Calculated properties

AlH2(acac) adsorbed on Al/Ir-terminated IrAl(110), acac: acetylacetonate
functional: rev-vdW-DF2
remark: this method missed its lab check on binding energies; a bond is so stretched that an adsorbate may be little more than its pieces
harmonic free energy of adsorption at 10 Pa (200 °C): -2.29 eV
harmonic free energy of adsorption at 10 Pa (300 °C): -2.02 eV
harmonic free energy of adsorption at 10 Pa (400 °C): -1.74 eV

O2 adsorbed on C49 TiSi2(021) with Si termination (a < c < b setting)
functional: rev-vdW-DF2
remark: this method missed its lab check on binding energies; some starts fell apart, so it may be short-lived
harmonic free energy of adsorption at 10 Pa (200 °C): -1.60 eV
harmonic free energy of adsorption at 10 Pa (300 °C): -1.36 eV
harmonic free energy of adsorption at 10 Pa (400 °C): -1.12 eV